Calculated properties

rVV10 run on SnPtS2Se2 in C2/m, -1.6% uniaxial strain along [001] finished: lowest zone-centre optic mode frequency (negative when imaginary) = 78.20 cm⁻¹
HSE run on CuSn2 in #58 finished: density of states N(E) averaged over approximately EF ± 0.2 eV = 0.304 states/eV per atom